Al5Co (space group #123) | DFT (r2SCAN) | electronic DOS in a window of about ±0.2 eV centered on the Fermi energy 0.385 states/eV per atom
Fe4Mn (space group #69) | DFT (PBEsol) | lattice constant a 2.772 Å | lattice parameter b 3.925 Å | lattice parameter c 19.81 Å | mass density 8.579 g/cc | mean nearest-neighbour (NN) spacing 2.402 Å
YLuSe2F2 (space group R-3m), -1.6% biaxial strain in the (0001) plane | DFT (PBE) | effective mass of electrons 0.49 m_0
AlGa2P2As (space group #119), at the lattice parameters of In2AlP2As | MACE-MPA-0 (machine-learned potential) | K0 34 GPa